First-principles data

Crystal  System  Theory  Remark  Result
clean (110) facet of Mo  reaction BuPO3H2 → O2P(OH)Bu* + H* (by O-H scission; BuPO3H2 = butylphosphonic acid), 1.12 nm² cell  r2SCAN+rVV10  -  O-H distance at the transition state (a bond that the reaction breaks) 1.22 Å; lower bound on the transition state's imaginary frequency 1115 cm-1; zero-point correction to the transition-state energy (relative to the separated reactants) -0.19 eV
pristine C54-TiSi₂(001)  reaction Hacac → acac* + H* (by O-H scission; Hacac = acetylacetone (enol)), 1.57 nm² cell  r2SCAN+rVV10  other bonds change too; the slab has a lower form  O-H distance at the transition state (a bond that the reaction breaks) 1.30 Å; lower bound on the transition state's imaginary frequency 1314 cm-1; zero-point correction to the transition-state energy (relative to the separated reactants) -0.17 eV
clean (0001) facet of Ru  reaction BuPO3H2 → O2P(OH)Bu* + H* (by O-H scission; BuPO3H2 = butylphosphonic acid), 1.01 nm² cell  r2SCAN+rVV10  -  O-H distance at the transition state (a bond that the reaction breaks) 1.25 Å; lower bound on the transition state's imaginary frequency 1199 cm-1; zero-point correction to the transition-state energy (relative to the separated reactants) -0.21 eV
clean (111) facet of Cu  reaction AcOH → OAc* + H* (by O-H scission; AcOH = acetic acid), 0.88 nm² cell  r2SCAN+rVV10  -  O-H distance at the transition state (a bond that the reaction breaks) 1.51 Å; lower bound on the transition state's imaginary frequency 999 cm-1; zero-point correction to the transition-state energy (relative to the separated reactants) -0.21 eV
α-cristobalite SiO₂(101) slab terminated with F at an areal density of 4.9 nm⁻²  etch step (*O)SiF3 + H(g) → *OH + SiF3(g) (H• breaking the last Si-O back bond, from the O side; once the site has reacted with 2 HF), 1.63 nm² cell  r2SCAN+rVV10  -  O-H distance at the transition state (a bond that the reaction forms) 1.24 Å; Si-O distance at the transition state (a bond that the reaction breaks) 1.96 Å; lower bound on the transition state's imaginary frequency 1017 cm-1
bare wz-ZnO(10-10)  etch step *OH + *OH → *O + H2O(g) (H2O forming from OH and a neighbouring OH; once the site has reacted with 2 HCl), 1.34 nm² cell  r2SCAN+rVV10  -  O-H distance at the transition state (a bond that the reaction forms) 1.18 Å; O-H distance at the transition state (a bond that the reaction breaks) 1.32 Å; O-Zn distance at the transition state (a bond that the reaction breaks, shortest of 3) 2.08 Å; O-Zn distance at the transition state (a bond that the reaction breaks, longest of 3) 3.04 Å; lower bound on the transition state's imaginary frequency 983 cm-1